Calculated properties

| formula | system | method | remark | initial-state Bader charge of Cl (no core hole) [e] | final-state partial charge on Cl from Bader analysis, including the charge of the core hole [e] | core-hole-induced increase in the adsorbate's Bader electron count (overestimates CT) | max–min spread in initial-state Cl 2p3/2 chemical shifts among like atoms [eV] |
|---|---|---|---|---|---|---|---|
| Mo(110)-(2×1) with 0.5 ML of O in threefold hollow sites | Cl atom (bonded to Ta; Cl-Ta 2.26 Å; one of 2 alike) of intact adsorbed TaCl5, coverage 0.89 per nm² | r2SCAN on r2SCAN+rVV10 geometries | at best metastable, as a reacted form is lower | -0.47 | 0.05 | 0.83 | 0.14 |